{"formula": "CrTi2ZrN4", "sg": "No. 123", "xc": "r2SCAN meta-GGA", "DOS within ~0.4 eV of E_F [states/eV per atom]": 0.412, "spin polarization near E_F [%]": 3.25, "largest local spin magnetic moment μ_spin [μ_B]": 2.707}
{"formula": "Fe2Co3Pt2", "sg": "C2/m", "xc": "DFT (PBEsol)", "DOS within ~0.4 eV of E_F [states/eV per atom]": 1.134, "spin polarization near E_F [%]": -40.63, "Hill shear modulus [GPa]": 90.72, "isotropic Young's modulus in the Voigt–Reuss–Hill (VRH) scheme [GPa]": 240.2, "largest local spin magnetic moment μ_spin [μ_B]": 2.688, "ν_VRH": 0.324}
{"formula": "CaCoGa4", "sg": "No. 11", "case": "neutral Ca(i) center, 24 atoms per supercell", "xc": "DFT (PBEsol)", "DOS within ~0.4 eV of E_F [states/eV per atom]": 0.430}
{"formula": "Cr3Si-type triniobium aluminide", "case": "Ir(Nb) center, 1 in every 24 substituted", "xc": "HISS", "DOS within ~0.4 eV of E_F [states/eV per atom]": 0.733}